crystal & space group & system & functional & result \\
\hline
CdGeO3 perovskite & Pnma & temperature: 300, bands: hse06, carriers: electrons, doping: 19 & AMSET (r2SCAN's bands fitted to HSE06's, with spin-orbit coupling) & thermoelectric power from AMSET for 10¹⁹ electrons/cm³ at 300 K -97 uV/K; maximum n-type power factor at 300 K (AMSET) 3.4 μW/(cm K²); AMSET power factor at 300 K and optimal electron doping along the most favourable axis 3.4 μW/(cm K²); thermoelectric power factor (PF) anisotropy ratio, best/worst axis, with electron doping optimised for the best axis (AMSET, T = 300 K) 1.0; peak n-type ZT at 300 K with an assumed lattice thermal conductivity 0.10 \\
GaSiO2N & C2/m & temperature: 300, bands: hse06, carriers: electrons, doping: 19 & AMSET (r2SCAN's bands fitted to HSE06's, with spin-orbit coupling) & thermoelectric power from AMSET for 10¹⁹ electrons/cm³ at 300 K -156 uV/K; AMSET power factor at 300 K and optimal electron doping along the most favourable axis 5.9 μW/(cm K²); thermoelectric power factor (PF) anisotropy ratio, best/worst axis, with electron doping optimised for the best axis (AMSET, T = 300 K) 1.5 \\
tetragonal NaInTe$_{2}$ & I-42d & temperature: 300, bands: hse06, carriers: electrons, doping: 19 & AMSET without the carriers' screening of phonons (r2SCAN's bands fitted to HSE06's, with spin-orbit coupling) & thermoelectric power from AMSET for 10¹⁹ electrons/cm³ at 300 K -131 uV/K; maximum n-type power factor at 300 K (AMSET) 2.0 μW/(cm K²); AMSET power factor at 300 K and optimal electron doping along the most favourable axis 2.1 μW/(cm K²); thermoelectric power factor (PF) anisotropy ratio, best/worst axis, with electron doping optimised for the best axis (AMSET, T = 300 K) 1.2; peak n-type ZT at 300 K with an assumed lattice thermal conductivity 0.06 \\
tetragonal AgCd$_{2}$GaTe$_{4}$ & I-42m & temperature: 300, bands: hse06, carriers: electrons, doping: 19 & AMSET without the carriers' screening of phonons (r2SCAN's bands fitted to HSE06's, with spin-orbit coupling) & thermoelectric power from AMSET for 10¹⁹ electrons/cm³ at 300 K -75 uV/K; maximum n-type power factor at 300 K (AMSET) 4.0 μW/(cm K²); AMSET power factor at 300 K and optimal electron doping along the most favourable axis 4.0 μW/(cm K²); thermoelectric power factor (PF) anisotropy ratio, best/worst axis, with electron doping optimised for the best axis (AMSET, T = 300 K) 1.0; peak n-type ZT at 300 K with an assumed lattice thermal conductivity 0.11 \\
orthorhombic Cs$_{2}$Cu$_{7}$Nb$_{3}$Te$_{12}$ & Imm2 & temperature: 300, bands: hse06, carriers: electrons, doping: 19 & AMSET without the carriers' screening of phonons (r2SCAN's bands fitted to HSE06's, with spin-orbit coupling) & thermoelectric power from AMSET for 10¹⁹ electrons/cm³ at 300 K -382 uV/K; maximum n-type power factor at 300 K (AMSET) 3.6 μW/(cm K²); AMSET power factor at 300 K and optimal electron doping along the most favourable axis 6.8 μW/(cm K²); thermoelectric power factor (PF) anisotropy ratio, best/worst axis, with electron doping optimised for the best axis (AMSET, T = 300 K) 20.7; peak n-type ZT at 300 K with an assumed lattice thermal conductivity 0.10 \\
trigonal Mg$_{5}$ZnSb$_{2}$As$_{2}$ & P3m1 & temperature: 300, bands: hse06, carriers: electrons, doping: 19 & AMSET without the carriers' screening of phonons (r2SCAN's bands fitted to HSE06's, with spin-orbit coupling) & thermoelectric power from AMSET for 10¹⁹ electrons/cm³ at 300 K -248 uV/K; maximum n-type power factor at 300 K (AMSET) 16.2 μW/(cm K²); AMSET power factor at 300 K and optimal electron doping along the most favourable axis 19.3 μW/(cm K²); thermoelectric power factor (PF) anisotropy ratio, best/worst axis, with electron doping optimised for the best axis (AMSET, T = 300 K) 2.0; peak n-type ZT at 300 K with an assumed lattice thermal conductivity 0.37 \\
cubic La$_{3}$Cu$_{3}$Sb$_{4}$ & I-43d & temperature: 300, bands: hse06, carriers: electrons, doping: 19 & AMSET without the carriers' screening of phonons (r2SCAN's bands fitted to HSE06's, with spin-orbit coupling) & thermoelectric power from AMSET for 10¹⁹ electrons/cm³ at 300 K -193 uV/K; maximum n-type power factor at 300 K (AMSET) 26.4 μW/(cm K²); AMSET power factor at 300 K and optimal electron doping along the most favourable axis 26.4 μW/(cm K²); thermoelectric power factor (PF) anisotropy ratio, best/worst axis, with electron doping optimised for the best axis (AMSET, T = 300 K) 1.0; peak n-type ZT at 300 K with an assumed lattice thermal conductivity 0.52 \\
Ba2SiAs4 & I-42d & temperature: 300, bands: hse06, carriers: electrons, doping: 19 & AMSET without the carriers' screening of phonons (r2SCAN's bands fitted to HSE06's, with spin-orbit coupling) & thermoelectric power from AMSET for 10¹⁹ electrons/cm³ at 300 K -345 uV/K; maximum n-type power factor at 300 K (AMSET) 12.7 μW/(cm K²); AMSET power factor at 300 K and optimal electron doping along the most favourable axis 16.9 μW/(cm K²); thermoelectric power factor (PF) anisotropy ratio, best/worst axis, with electron doping optimised for the best axis (AMSET, T = 300 K) 1.5; peak n-type ZT at 300 K with an assumed lattice thermal conductivity 0.27 \\